First-principles data

Formula; Case; Theory; Remark; Adsorption energy relative to the isolated gas-phase atom (positive = exothermic) [eV]
single Ag adatom on hydroxylated α-Al2O3(0001), with 15.3 bridging OH per nm²; unreacted on the surface; DFT-PBEsol; the same calculation in r2SCAN+rVV10 missed its lab check; 0.45
magnesium adatom on graphene; unreacted on the surface; r²SCAN+rVV10; this method missed its lab check; 0.14
individual copper atom adsorbed on TiN(111) with a full oxygen adlayer continuing the nitrogen sublattice; unreacted on the surface; r²SCAN+rVV10; "this method missed its lab check; an idealized termination"; 2.00
single Co adatom on Si(100)-(2×1), with one NH2 and one H on each dimer, and every NH2 on the same side of the row; not restricted to non-reactive adsorption; HSE06+D3(BJ)//r²SCAN+rVV10; "the same calculation in r2SCAN+rVV10 missed its lab check; an atom lies within the surface; it reacts with the surface, and a lower structure may well be missing"; 2.28
Sn adatom on W(110); unreacted on the surface; r²SCAN+rVV10; this method missed its lab check; 4.69
single Sb adatom on α-cristobalite SiO2(101) with 4.9 single silanols per nm²; unreacted on the surface; DFT-PBEsol; the same calculation in r2SCAN+rVV10 missed its lab check; 0.04
Ta adatom on Mo(110); unreacted on the surface; r²SCAN+rVV10; this method missed its lab check; 7.08
a single In adatom on Ru(0001); unreacted with the surface; DFT-PBEsol; the same calculation in r2SCAN+rVV10 missed its lab check; 3.51
single Ir adatom on bare rutile TiO2(110); unreacted on the surface; r²SCAN+rVV10; "this method missed its lab check; depends on the slab's thickness"; 2.67
single Cu adatom on bare C54-TiSi2(001); not restricted to non-reactive adsorption; RPBE; "the same calculation in r2SCAN+rVV10 missed its lab check; may include a change of the surface itself; it reacts with the surface, and a lower structure may well be missing; the thin slab distorts; the surface is metastable, as it has a lower form"; 3.12
single Ni adatom on a free monolayer of MoS2, with one top S in 16 missing; unreacted on the surface; rev-vdW-DF2; "the same calculation in r2SCAN+rVV10 missed its lab check; the program warned about an electronic state"; 4.41
a single Mo adatom on bare MgO(100); unreacted with the surface; r²SCAN+rVV10; this method missed its lab check; 0.64